{"formula": "Rh", "sg": "Fm-3m", "case": "substitutional Zn atom", "xc": "DFT (PBEsol)", "remark": "this method missed its lab check", "elastic dipole P, with Pij = P δij (positive for expansion of the host) [eV]": -0.3}
{"formula": "fcc Al", "case": "substitutional Mg atom", "xc": "DFT (r2SCAN)", "remark": "the same calculation in PBEsol missed its lab check", "elastic dipole P, with Pij = P δij (positive for expansion of the host) [eV]": 3.0}
{"formula": "fcc Cu", "case": "substitutional Ni atom", "xc": "DFT (PBEsol)", "remark": "this method missed its lab check", "elastic dipole P, with Pij = P δij (positive for expansion of the host) [eV]": -1.3}
{"formula": "B2 RuAl", "case": "Al on the Ru site", "xc": "DFT (PBEsol)", "remark": "not checked against measurements", "elastic dipole P, with Pij = P δij (positive for expansion of the host) [eV]": 4.4}
{"formula": "diamond cubic Si", "sg": "Fd-3m", "case": "interstitial Ga, in the lowest form on its migration path", "xc": "DFT (r2SCAN)", "remark": "this method missed its lab check", "one third of the trace of the isotropic elastic dipole tensor, Tr(P)/3, in the +1 charge state with the Fermi energy at the valence-band edge (positive if the defect expands the lattice) [eV]": 8.5}
{"formula": "W", "sg": "Im-3m", "case": "Pt on W's site", "xc": "RPBE", "remark": "the same calculation in PBEsol missed its lab check", "elastic dipole P, with Pij = P δij (positive for expansion of the host) [eV]": 0.0}
{"formula": "Ni", "sg": "Fm-3m", "case": "Be on Ni's site", "xc": "RPBE", "remark": "this method missed its lab check", "elastic dipole P, with Pij = P δij (positive for expansion of the host) [eV]": -3.7}
{"formula": "rock-salt ZrN", "sg": "Fm-3m", "case": "Mn on Zr's site", "xc": "DFT (PBEsol)", "remark": "not checked against measurements", "elastic dipole P, with Pij = P δij (positive for expansion of the host) [eV]": -4.0}